First-principles data

a pair of neutral W and Pb atoms in vacuum (lowest-energy state found, separate α and β spatial orbitals) was studied in scalar-relativistic Hartree-Fock (remark: unlike r2SCAN's), where its excess of α over β electrons at an interatomic distance of 1.6 Å equals 4 and its excess of α over β electrons at an interatomic distance of 2.6 Å equals 8.